First-principles data

[PBEsol] Mo3IrCuAl3 (P3m1): atomic volume = 15 Å3/atom